* cubic In2O3, Zn_In, on In bonded to 6 O at 2.19 Å on average, magnetization 1 μB per cell at charge 0 and 0 μB per cell at charge -1, not the lowest-energy form at charge 0: HISS (remark: the same atoms are lower as another defect; such values missed their lab check) relaxation energy in charge state 0, from the equilibrium geometry of charge state -1 0.95 eV, Huang–Rhys factor in charge state 0, starting from the geometry of charge state -1 30, effective vibrational quantum ħΩ at charge 0 along the generalized coordinate Q between charge states 0 and -1 27 meV, relaxation energy in charge state -1, from the equilibrium geometry of charge state 0 1.52 eV, Huang–Rhys factor in charge state -1, starting from the geometry of charge state 0 41, effective vibrational quantum ħΩ at charge -1 along the generalized coordinate Q between charge states 0 and -1 34 meV